First-principles data

Li2Ta2SeS3 (P3m1), -0.75% uniaxial deformation along [1-100]
functional: r2SCAN meta-GGA
remark: without LO-TO splitting
highest optical phonon frequency at Γ: 453 cm-1

vanadium ditelluride (P-3m1), under +3.6% shear between [1-100] and [0001]
functional: HSE06+D3(BJ)
remark: without LO-TO splitting
highest optical phonon frequency at Γ: 270 cm-1

ZrRuAl2 (F-43m)
functional: r2SCAN meta-GGA
remark: without LO-TO splitting
highest optical phonon frequency at Γ: 346 cm-1

NaBaAlH6 (F-43m)
functional: DFT (PBEsol)
remark: without LO-TO splitting
highest optical phonon frequency at Γ: 1480 cm-1

TiAu5 (P-62m)
functional: HISS
remark: without LO-TO splitting
highest optical phonon frequency at Γ: 207 cm-1

RuCuGa2 (P4/mmm)
functional: PET-MAD-S 1.6 (machine-learned potential)
remark: without LO-TO splitting
highest optical phonon frequency at Γ: 239 cm-1

NaIF2 (P63/mmc)
functional: PBEsol+D3(BJ)
remark: without LO-TO splitting
highest optical phonon frequency at Γ: 477 cm-1

KLiS (P-6m2)
functional: optPBE-vdW
remark: without LO-TO splitting
highest optical phonon frequency at Γ: 396 cm-1

InGa5As6 (P-4m2)
functional: r2SCAN meta-GGA
remark: without LO-TO splitting
highest optical phonon frequency at Γ: 277 cm-1

Ba2BiNbO6 (R-3)
functional: DFT (PBEsol)
remark: without LO-TO splitting
highest optical phonon frequency at Γ: 740 cm-1

double perovskite Ba2HoSbO6
functional: DFT (PBEsol)
remark: not the ground state; without LO-TO splitting
highest optical phonon frequency at Γ: 745 cm-1

GaSb3N3As (P3m1)
functional: BEEF-vdW
remark: without LO-TO splitting
highest optical phonon frequency at Γ: 524 cm-1

InAlSb2 (P-4m2), +1.6% biaxial strain in (001), no Poisson relaxation
functional: HSE06 hybrid DFT
remark: without LO-TO splitting
highest optical phonon frequency at Γ: 315 cm-1

TiV4W (F-43m), biaxially strained by -2% in the (001) plane
functional: SevenNet-l3i5 (machine-learned potential)
remark: without LO-TO splitting
highest optical phonon frequency at Γ: 297 cm-1

Cd3S2Se (P-4m2)
functional: DFT (PBEsol)
remark: without LO-TO splitting
highest optical phonon frequency at Γ: 280 cm-1

Y3GaN (Pm-3m)
functional: DFT (PBEsol)
remark: without LO-TO splitting
highest optical phonon frequency at Γ: 451 cm-1